First-principles data

Task: estimate the HSE06 result for Al₅La₃O₁₂ garnet.
Answer: calculated lowest direct bandgap 5.20 eV

Task: estimate the r²SCANh result for Ti₂AgLaO₆ in R32, rhombohedral.
Answer: calculated lowest direct bandgap 2.71 eV, calculated E_g^SOC 2.58 eV, theoretical density 6.29 g/cc and energy relative to competing phases 41 meV atom⁻¹

Task: estimate the HSE06 result for Al₆Ni₅O₁₄ in P2/m, monoclinic.
Answer: calculated lowest direct bandgap 4.75 eV

Q: What does HSE06 give for AlAgGe₂P₄ in I4̄2m, tetragonal?
A: The calculated lowest direct bandgap is 0.78 eV, the theoretical density is 4.06 g/cc and the energy relative to competing phases is 54 meV atom⁻¹.

Q: What does HSE06 give for Al₂InZnAs₃Se in Pm, monoclinic?
A: The calculated lowest direct bandgap is 1.75 eV, the calculated E_g^SOC is 1.68 eV, the theoretical density is 4.59 g/cc and the energy relative to competing phases is 24 meV atom⁻¹.

Task: estimate the HSE06 result for Sn₆Ba₅O₁₅ in P3̄m1, trigonal.
Answer: calculated lowest direct bandgap 2.63 eV and calculated E_g^SOC 2.59 eV

Task: estimate the HSE06 result for Ga₂BeO₄ in Pnma, orthorhombic.
Answer: calculated lowest direct bandgap 5.39 eV

Q: What does HSE06 give for HgSrBaGe in F4̄3m, cubic?
A: The calculated lowest direct bandgap is 0.64 eV.

Task: estimate the HSE06 result for ZnGeF6 in R-3.
Answer: calculated lowest direct bandgap 7.27 eV and calculated E_g^SOC 7.22 eV

Task: estimate the HSE06 result for Cd3O2S in Cc.
Answer: calculated lowest direct bandgap 1.15 eV, calculated E_g^SOC 1.15 eV, theoretical density 5.90 g/cc and energy relative to competing phases 52 meV atom⁻¹

Q: What does HSE06 give for Zn₃MgSb₄ in P2₁, monoclinic?
A: The calculated lowest direct bandgap is 0.94 eV.

Task: estimate the HSE06 result for InAuSiTe₄ in I4̄, tetragonal.
Answer: calculated lowest direct bandgap 0.87 eV

Task: estimate the HSE06 result for AlZnON in Pmc2₁, orthorhombic.
Answer: calculated lowest direct bandgap 3.86 eV, theoretical density 4.59 g/cc and energy relative to competing phases 9 meV atom⁻¹

Q: What does HSE06+D3 give for GaIn₂HgS₃ in P3̄m1, trigonal?
A: The calculated lowest direct bandgap is 0.94 eV, the calculated E_g^SOC is 0.21 eV, the theoretical density is 5.68 g/cc and the energy relative to competing phases is 98 meV atom⁻¹.

Task: estimate the HSE06 result for Be₂Si₅N₈ in P2₁/m, monoclinic.
Answer: calculated lowest direct bandgap 5.97 eV

Q: What does HSE06 give for MgY₂CS₂ in P3̄m1, trigonal?
A: The calculated lowest direct bandgap is 1.41 eV, the theoretical density is 4.16 g/cc and the energy relative to competing phases is 22 meV atom⁻¹.